| formula | space group | system | method | remark | result |
|---|---|---|---|---|---|
| AuBa2 | C2/m, #12 | - | r²SCAN+rVV10 | - | atomic volume 43.1 Å³/atom |
| La5NO2S4 | C2/m, #12 | S-site F, Wyckoff site 4i, x = 0.34, y = 0, z = 0.76 | HSE06 | further charges may be stable | ε(+/0) − Ev 2.23 eV; Ec − ε(+/0) 0.04 eV |
| AsCuO4 | C2/m, #12 | vacant Cu site, reservoirs: phases into which the host would decompose | r²SCAN+rVV10 with HSE06 band edges | further charges may be stable | formation energy (charge -3, Fermi level at VBM) 8.99 eV |
| AgAu3Zn2 | Cmmm | (100) surface, ending in AgAu3Zn2 over AgAu3Zn2 | r²SCAN | - | work function Φ 4.76 eV |